Calculated properties

4H-SiC (P63mc), Ba on Si's site, 4H polytype, quasi-cubic (k) Si site, charge -2, no free-carrier scattering, 1e20 defects/cm³ | HSE06 (partly with r2SCAN force constants) + T-matrix and Boltzmann transport (remark: the same calculation in r2SCAN missed its lab check on dopants that give free carriers; from a small supercell, whose images affect the defect strongly) | average defect scattering rate of 2 THz phonons from mass contrast alone: 1.5 ns⁻¹ | average defect scattering rate of 3 THz phonons from mass contrast alone: 13 ns⁻¹ | average defect scattering rate of 4 THz phonons from mass contrast alone: 110 ns⁻¹ | average defect scattering rate of 6 THz phonons from mass contrast alone: 240 ns⁻¹ | average defect scattering rate of 8 THz phonons from mass contrast alone: 71 ns⁻¹ | average defect scattering rate of 12 THz phonons from mass contrast alone: 65 ns⁻¹
rhombohedral IGZO (R3m), Hf at the Zn position (Hf_{Zn}), modeled as ordered, q = +2 defects at 1E20/cm³, no phonon scattering by electrons or holes | PBEsol (partly with r2SCAN force constants) + T-matrix and Boltzmann transport (remark: the same calculation in r2SCAN missed its lab check on dopants that give free carriers; the real, disordered material conducts heat much less well) | average defect scattering rate of 0.5 THz phonons from mass contrast alone: 0.018 ns⁻¹ | average defect scattering rate of 1 THz phonons from mass contrast alone: 0.38 ns⁻¹ | average defect scattering rate of 1.5 THz phonons from mass contrast alone: 3.3 ns⁻¹ | average defect scattering rate of 2 THz phonons from mass contrast alone: 49 ns⁻¹ | average defect scattering rate of 3 THz phonons from mass contrast alone: 54 ns⁻¹ | average defect scattering rate of 4 THz phonons from mass contrast alone: 35 ns⁻¹
zinc-blende InP (F-43m), Ti on In's site, charge +1, no free-carrier scattering, 1e20 defects/cm³ | r2SCAN + T-matrix and Boltzmann transport (remark: this method missed its lab check on dopants that give free carriers) | average defect scattering rate of 0.5 THz phonons from mass contrast alone: 0.017 ns⁻¹ | average defect scattering rate of 1 THz phonons from mass contrast alone: 0.32 ns⁻¹ | average defect scattering rate of 1.5 THz phonons from mass contrast alone: 2.4 ns⁻¹ | average defect scattering rate of 2 THz phonons from mass contrast alone: 14 ns⁻¹ | average defect scattering rate of 3 THz phonons from mass contrast alone: 64 ns⁻¹
beta-Ga2O3 (C2/m), C on O's site, threefold (two tetrahedral Ga neighbors) O site, neutral, C relaxed off the site, 1e20 defects/cm³ | PBEsol (partly with r2SCAN force constants) + T-matrix and Boltzmann transport (remark: the same calculation in r2SCAN missed its lab check) | average defect scattering rate of 1.5 THz phonons from mass contrast alone: 0.0013 ns⁻¹ | average defect scattering rate of 2 THz phonons from mass contrast alone: 0.0049 ns⁻¹ | average defect scattering rate of 3 THz phonons from mass contrast alone: 0.029 ns⁻¹ | average defect scattering rate of 4 THz phonons from mass contrast alone: 0.082 ns⁻¹ | average defect scattering rate of 6 THz phonons from mass contrast alone: 4.7 ns⁻¹
wurtzite aluminium nitride (P63mc), Ge at the Al position (Ge_{Al}), defects of charge +1 at 1 × 10²⁰ cm⁻³, no scattering by free electrons or holes | HSE06 (partly with r2SCAN force constants) + T-matrix and Boltzmann transport (remark: the same calculation in r2SCAN missed its lab check on dopants that give free carriers) | average defect scattering rate of 2 THz phonons from mass contrast alone: 0.39 ns⁻¹ | average defect scattering rate of 3 THz phonons from mass contrast alone: 2.6 ns⁻¹ | average defect scattering rate of 4 THz phonons from mass contrast alone: 13 ns⁻¹ | average defect scattering rate of 6 THz phonons from mass contrast alone: 160 ns⁻¹ | average defect scattering rate of 8 THz phonons from mass contrast alone: 59 ns⁻¹ | average defect scattering rate of 12 THz phonons from mass contrast alone: 55 ns⁻¹
rock-salt magnesia, C at the O position (C_{O}), neutral charge state, spin moment 2 μ_B, defect density 1×10²⁰ cm⁻³ | HSE06 (partly with r2SCAN force constants) + T-matrix and Boltzmann transport (remark: the same calculation in r2SCAN missed its lab check; leaves out scattering by the defect's spin or reorientation; the change in the bonds probably reaches beyond the atoms calculated) | average defect scattering rate of 2 THz phonons from mass contrast alone: 0.0022 ns⁻¹ | average defect scattering rate of 3 THz phonons from mass contrast alone: 0.011 ns⁻¹ | average defect scattering rate of 4 THz phonons from mass contrast alone: 0.031 ns⁻¹ | average defect scattering rate of 6 THz phonons from mass contrast alone: 0.12 ns⁻¹ | average defect scattering rate of 8 THz phonons from mass contrast alone: 0.18 ns⁻¹ | average defect scattering rate of 12 THz phonons from mass contrast alone: 8.1 ns⁻¹
cubic indium sesquioxide, Mg at the In position (Mg_{In}), In position of site symmetry C2, defect charge +1, defect density 1E20/cm³, electron-phonon scattering not included | HSE06 (partly with r2SCAN force constants) + T-matrix and Boltzmann transport (remark: the same calculation in r2SCAN missed its lab check on dopants that give free carriers) | average defect scattering rate of 0.5 THz phonons from mass contrast alone: 0.0089 ns⁻¹ | average defect scattering rate of 1 THz phonons from mass contrast alone: 0.13 ns⁻¹ | average defect scattering rate of 1.5 THz phonons from mass contrast alone: 0.63 ns⁻¹ | average defect scattering rate of 2 THz phonons from mass contrast alone: 1.9 ns⁻¹ | average defect scattering rate of 3 THz phonons from mass contrast alone: 9.1 ns⁻¹ | average defect scattering rate of 4 THz phonons from mass contrast alone: 32 ns⁻¹
rutile stannic oxide, Zr at the Sn position (Zr_{Sn}), charge state 0, 1×10²⁰ defects per cm³ | HSE06 (partly with r2SCAN force constants) + T-matrix and Boltzmann transport (remark: the same calculation in r2SCAN missed its lab check) | average defect scattering rate of 1.5 THz phonons from mass contrast alone: 0.043 ns⁻¹ | average defect scattering rate of 2 THz phonons from mass contrast alone: 0.16 ns⁻¹ | average defect scattering rate of 3 THz phonons from mass contrast alone: 1.2 ns⁻¹ | average defect scattering rate of 4 THz phonons from mass contrast alone: 7.7 ns⁻¹ | average defect scattering rate of 6 THz phonons from mass contrast alone: 11 ns⁻¹ | average defect scattering rate of 8 THz phonons from mass contrast alone: 6.3 ns⁻¹
rutile germanium oxide, N at the O position (N_{O}), defects of charge -1 at 1 × 10²⁰ cm⁻³, no scattering by free electrons or holes | PBEsol (partly with r2SCAN force constants) + T-matrix and Boltzmann transport (remark: the same calculation in r2SCAN missed its lab check on dopants that give free carriers) | average defect scattering rate of 1.5 THz phonons from mass contrast alone: 0.00014 ns⁻¹ | average defect scattering rate of 2 THz phonons from mass contrast alone: 0.00043 ns⁻¹ | average defect scattering rate of 3 THz phonons from mass contrast alone: 0.0019 ns⁻¹ | average defect scattering rate of 4 THz phonons from mass contrast alone: 0.0053 ns⁻¹ | average defect scattering rate of 6 THz phonons from mass contrast alone: 0.083 ns⁻¹ | average defect scattering rate of 8 THz phonons from mass contrast alone: 0.58 ns⁻¹
zinc-blende aluminium phosphide, Si at the P position (Si_{P}), defects of charge -1 at 1 × 10²⁰ cm⁻³, no scattering by free electrons or holes | r2SCAN + T-matrix and Boltzmann transport (remark: this method missed its lab check on dopants that give free carriers; the change in the bonds probably reaches beyond the atoms calculated) | average defect scattering rate of 1 THz phonons from mass contrast alone: 0.00038 ns⁻¹ | average defect scattering rate of 1.5 THz phonons from mass contrast alone: 0.0021 ns⁻¹ | average defect scattering rate of 2 THz phonons from mass contrast alone: 0.0074 ns⁻¹ | average defect scattering rate of 3 THz phonons from mass contrast alone: 0.057 ns⁻¹ | average defect scattering rate of 4 THz phonons from mass contrast alone: 0.29 ns⁻¹ | average defect scattering rate of 6 THz phonons from mass contrast alone: 0.45 ns⁻¹
zinc-blende gallium(III) arsenide, Ge at the As position (Ge_{As}), defects of charge -1 at 1 × 10²⁰ cm⁻³, no scattering by free electrons or holes | HSE06 (partly with r2SCAN force constants) + T-matrix and Boltzmann transport (remark: the same calculation in r2SCAN missed its lab check on dopants that give free carriers; the change in the bonds probably reaches beyond the atoms calculated) | average defect scattering rate of 0.5 THz phonons from mass contrast alone: 1.1e-05 ns⁻¹ | average defect scattering rate of 1 THz phonons from mass contrast alone: 0.00021 ns⁻¹ | average defect scattering rate of 1.5 THz phonons from mass contrast alone: 0.0015 ns⁻¹ | average defect scattering rate of 2 THz phonons from mass contrast alone: 0.010 ns⁻¹ | average defect scattering rate of 3 THz phonons from mass contrast alone: 0.023 ns⁻¹ | average defect scattering rate of 4 THz phonons from mass contrast alone: 0.0073 ns⁻¹
wurtzite ZnO (P63mc), In on Zn's site, charge +1, no free-carrier scattering, 1e20 defects/cm³ | PBEsol (partly with r2SCAN force constants) + T-matrix and Boltzmann transport (remark: the same calculation in r2SCAN missed its lab check on dopants that give free carriers; the longest shear waves are probably too slow) | average defect scattering rate of 0.5 THz phonons from mass contrast alone: 0.0075 ns⁻¹ | average defect scattering rate of 1 THz phonons from mass contrast alone: 0.13 ns⁻¹